Calculated properties

At the r2SCAN on r2SCAN+rVV10 geometries level, a free-standing (100) slab of tetragonal (P42/nmc) ZrO2 with 8 cation layers (indexed on a 3.6 × 3.6 × 5.2 Å cell, at -3% biaxial strain, bare) (remark: not checked against measurements) shows a ΔE_bulk of the parent crystal at the same strain vs. the strain-free m-phase (P21/c) of 155.0 meV per cation.
At the r2SCAN+rVV10 level, an isolated slab with 5 metal-atom layers built from bulk non-polar Pbcn HfO2 in the (111) orientation (indexed on a 4.9 × 5.7 × 5.2 Å cell, at -3% biaxial strain, bare) (remark: not checked against measurements) shows a ΔE_bulk of the parent crystal at the same strain vs. the strain-free m-phase (P21/c) of 184.6 meV per cation.
According to r2SCAN+rVV10, a free-standing (001) slab of tetragonal (P42/nmc) Hf0.5Zr0.5O2 with 6 cation layers (indexed on a 3.6 × 3.6 × 5.2 Å cell, Hf and Zr in alternate planes, at +1.5% biaxial strain, bare, held to its symmetry) (remark: not checked against measurements) has a ΔE_bulk of the parent crystal at the same strain vs. the strain-free m-phase (P21/c) of 122.5 meV per cation.